DFT results

| Compound | Case | Method | Electron affinity [eV] |
|---|---|---|---|
| WMoS4 | sheet, -0.5% biaxial strain in its plane | DFT-PBE | 4.07 |
| Sc2 Se2 Te1 | two-dimensional crystal, +2.4% equibiaxial in-plane strain | HSEsol | 4.42 |
| Cd1 Cl6 Ge1 | two-dimensional crystal | PBE+SOC | 4.75 |
| boron nitride | two-dimensional crystal | HSE06@PBE | 0.98 |